crystal	symmetry	method	density of states within about 0.2 eV of the Fermi energy [states/eV per atom]
In$_{4}$PSb$_{3}$	P3m1	PBEsol	0.055